Calculated properties

Compound	Space group	Case	Functional	Remark	Energy of substitution [eV]
Pt3TeSe5	#156	bismuth substitutional on selenium (site 3 of 5), 1 out of 20	PET-OMat-S (machine-learned potential)	doubtful: it includes the strain energy of another functional's geometry	0.32